| Compound | Space group | Case | Method | Remark | Result |
|---|---|---|---|---|---|
| Ni7Co2Fe3 | P-4m2 | -2.4% biaxial strain in the (001) plane | PBEsol | - | density of states within about 0.4 eV of the Fermi energy 0.830 states/eV per atom; spin polarization around the Fermi energy -51.43 %; maximum local spin moment 2.738 μB; energy difference ΔE with respect to the unstrained lattice 11.94 meV atom⁻¹; mean biaxial stress (tension positive) -7.834 GPa |
| Ni3Sb2PCl | C2 | - | PBEsol | - | density of states within about 0.4 eV of the Fermi energy 0.525 states/eV per atom |
| MoSi2C3 | P63mc | - | r2SCAN | - | density of states within about 0.4 eV of the Fermi energy 0.281 states/eV per atom |
| Zr5MoN6 | P-6m2 | on the lattice of HfZr5N6 | optB88-vdW | - | density of states within about 0.4 eV of the Fermi energy 0.436 states/eV per atom |
| Hf4Co7Ge6 | Im-3m | -2.4% biaxial strain in the (110) plane | PBE | doubtful: the average over energy may be far from the value at the Fermi level itself, and can even change the other way | density of states within about 0.4 eV of the Fermi energy 0.431 states/eV per atom |
| TaTiGeSi3 | C222 | -4.5% biaxial strain in the (010) plane, other dimensions held | r2SCAN | - | density of states within about 0.4 eV of the Fermi energy 0.257 states/eV per atom; energy difference ΔE with respect to the unstrained lattice 105.9 meV atom⁻¹; mean biaxial stress (tension positive) -28.64 GPa |
| Zr5Sn3Se | P63/mcm | -0.8% biaxial strain in the (0001) plane | PBEsol | - | density of states within about 0.4 eV of the Fermi energy 0.473 states/eV per atom; energy difference ΔE with respect to the unstrained lattice 2.402 meV atom⁻¹; mean biaxial stress (tension positive) -2.298 GPa |
| Ge2Sn9C | P3m1 | - | PBE | - | density of states within about 0.4 eV of the Fermi energy 0.271 states/eV per atom |